{"compound": "Hg2BrCl", "space_group": "I4mm", "method": "G0W0 with spin-orbit coupling", "computed energy gap [eV]": 3.60}
{"compound": "Rb2LaIBr4", "space_group": "R-3m", "method": "HSEsol", "computed energy gap [eV]": 4.53}
{"compound": "MgZrF6", "space_group": "Imm2", "method": "HSE06", "computed energy gap [eV]": 7.69}
{"compound": "IrMn3H", "space_group": "No. 194", "method": "r²SCAN", "computed energy gap [eV]": 0.00}
{"compound": "Sr3AsF3", "space_group": "Pm-3m", "method": "HSE06", "computed energy gap [eV]": 2.52}
{"compound": "Li2Se", "space_group": "P63mc", "method": "HSE06", "computed energy gap [eV]": 3.89}
{"compound": "HgSc2O4", "space_group": "Fd-3m", "method": "PBE", "computed energy gap [eV]": 1.42}
{"compound": "ZrCdRbF7", "space_group": "No. 11", "method": "r²SCAN", "computed energy gap [eV]": 6.30}